Calculations on the gas-phase dissociative ionization e⁻ + PdCpF → PdF + Cp⁺ + 2 e⁻ with r2SCAN-D4//ωB97X-D3(BJ) (remark: not checked against measurements; a ground state's spin is unsure) yield a thermochemical onset at 0 K of 10.82 eV. With rev-vdW-DF2//r2SCAN+rVV10, we obtain for the reaction Mo(NtBu)2(NMe2)2 → Mo(NtBu)(NMe2)2* + NtBu* (Mo(NtBu)2(NMe2)2 = bis(tert-butylimido)bis(dimethylamido)molybdenum) at a full inhibitor layer of butanal (bound by butanal → C4H7O* + ½ H2; 5.9 per nm²) on pristine Mo(110) (lateral cell area: 1.54 nm²) (remark: not checked against measurements; a structure isn't fully relaxed; a surface atom is drawn up, over an unknown barrier; from a constrained structure, not a true saddle; its electronic state is in doubt; the inhibitors move aside, over an unknown barrier) a transition-state energy relative to the separated reactants of 5.79 eV, an activation barrier relative to the adsorbed state of 6.39 eV and a transition-state energy difference between the inhibited and uninhibited surfaces (inhibited − uninhibited, each at its best site) of 9.99 eV. Calculations on interstitial B at the Σ9 (114)[1-10] symmetric tilt grain boundary in bcc W (one B atom per 0.21 nm² of boundary, pulled along its normal at 0 K with the lateral lattice held, 34-site bicrystal 4.5 Å across at its narrowest with boundaries 13 Å apart, strain counted from the clean bicrystal's length) with r2SCAN meta-GGA yield a distance between the W-W neighbours that the load stretches most (at 0% strain) of 3.12 Å and a maximum void radius under 0% tensile strain, atomic radii not subtracted of 1.9 angstrom. Calculations on the reaction O-SiMe3* + Sn(NMe2)4 → O-Sn(NMe2)3* + SiMe3(NMe2) (inhibitor's displacement; following O-H* + SiMe3(NMe2) → O-SiMe3* + HNMe2; the grafted Si is bonded to one O of the surface) on hydroxylated α-cristobalite SiO2(101) with 4.9 single silanols per nm² (1.63 nm² slab cell) with r2SCAN+rVV10 yield a zero-point vibrational energy (ZPVE) correction to the barrier height, measured from the adsorbed state of -0.04 eV, a ZPE contribution to the saddle-point energy relative to the separated reactants of -0.04 eV, a zero-point vibrational contribution to ΔE_ads in the pre-reaction state of 0.00 eV and a zero-point vibrational contribution to the energy of reaction, from isolated reactants to isolated products of 0.00 eV.